GaAlAs2 (P-4m2) with Mg on 3.12% of the Al sites (3.4×10²⁰ cm⁻³), ordered alloy, periodic array of neutral dopants, at the undoped r2SCAN lattice, no spin-orbit coupling
functional: TASK on r2SCAN geometries
remark: not checked against measurements
E$_V$ − E$_F$ (undoped host with the same number of holes in jellium): 0.126 eV

AlP (F-43m) with Be on 6.25% of the Al sites (1.5×10²¹ cm⁻³), periodic array of neutral dopants, at the undoped r2SCAN lattice, no spin-orbit coupling
functional: TASK on r2SCAN geometries
remark: not checked against measurements
E$_V$ − E$_F$ (undoped host with the same number of holes in jellium): 0.211 eV